Computed values

| Formula | Space group | System | Method | Result |
|---|---|---|---|---|
| ZrNb3C4 | Pm-3m | - | r²SCAN | W_adh with Zn(0001) (DFT, r²SCAN) 0.96 J/m²; r2SCAN wetting ratio with Zn(0001) 1.237 |
| ZrSi2O6 | C2/c | partner: Zn(0001), face: (1 1 0) | r²SCAN | W_adh with Zn(0001) (DFT, r²SCAN) 0.30 J/m²; r2SCAN wetting ratio with Zn(0001) 0.38; specific interfacial energy in contact with zinc (0001) using the r2SCAN functional 1.05 J/m² |
| Ta₃HfC₄ | Pm3̄m, #221 | - | r²SCAN | W_adh with Zn(0001) (DFT, r²SCAN) 0.94 J/m²; r2SCAN wetting ratio with Zn(0001) 1.21 |